Computed values

With r²SCAN, we obtain for La10Bi8O27 (P1) an electron density of states mass of 4.6 m_e, an effective density of conduction states at 300 K of 2.5e+20 per cm³, a distance to the next conduction band of 0.61 eV, a hole mass of 2.3 m_e, a hole density of states mass of 6.0 m_e and an effective density of valence states at 300 K of 3.7e+20 per cm³.
With r2SCAN+rVV10, we obtain for C17H14BrNO4 (P-1) a hole mass (along [10−1]) of 4.0 m_e and a hole mass (at 15° from b) of 25 m_e.